DFT results

Q: What does RPBE on rescaled PBEsol geometries give for a freestanding 1.76-nm-thick (100)-oriented thin film of platinum (Pt) [Fm-3m, cubic] ([001] transport, 9 ML slab, 300 K) (remark: not checked against measurements)?
A: The ballistic conductance per width (Fermi level shifted by -0.2 eV) is 40.1 G₀/nm, the ballistic conductance per width (Fermi level shifted by -0.1 eV) is 38.8 G₀/nm, the ballistic conductance per width (Fermi level shifted by +0.1 eV) is 31.5 G₀/nm and the ballistic conductance per width (Fermi level shifted by +0.2 eV) is 28.3 G₀/nm.

Task: estimate the PBEsol on rescaled r2SCAN geometries result for a freestanding 1.69-nm-thick (111)-oriented thin film of PtAl [P2_13, cubic] (Pt-terminated upper face with the next Al layer 0.87 Å below the cut, dissimilar lower face, 24 atomic layers, I ∥ [10-1] at 300 K) (remark: not checked against measurements).
Answer: ballistic conductance per width (Fermi level shifted by -0.2 eV) 4.42 G₀/nm, ballistic conductance per width (Fermi level shifted by -0.1 eV) 5.13 G₀/nm, ballistic conductance per width (Fermi level shifted by +0.1 eV) 4.01 G₀/nm and ballistic conductance per width (Fermi level shifted by +0.2 eV) 3.77 G₀/nm

Q: What does r²SCAN give for a freestanding 1.42-nm-thick (100)-oriented thin film of molybdenum (Mo) [Im-3m, cubic] ([011] transport, 9 ML slab, 300 K) (remark: not checked against measurements)?
A: The ballistic conductance per width is 17.6 G₀/nm, the ballistic conductance per cross-sectional area is 0.958 ×10¹⁵ S/m², the ratio to the bulk's ballistic conductance per area is 0.833 and the ratio to the bulk's conductivity (at the same constant relaxation time) is 0.440.

Task: estimate the r²SCAN result for a freestanding 0.77-nm-thick (100)-oriented thin film of iridium (Ir) [Fm-3m, cubic] ([011] transport, 4 ML slab, 300 K) (remark: not checked against measurements).
Answer: ballistic conductance per width (Fermi level shifted by -0.2 eV) 20.0 G₀/nm, ballistic conductance per width (Fermi level shifted by -0.1 eV) 22.0 G₀/nm, ballistic conductance per width (Fermi level shifted by +0.1 eV) 21.0 G₀/nm and ballistic conductance per width (Fermi level shifted by +0.2 eV) 18.1 G₀/nm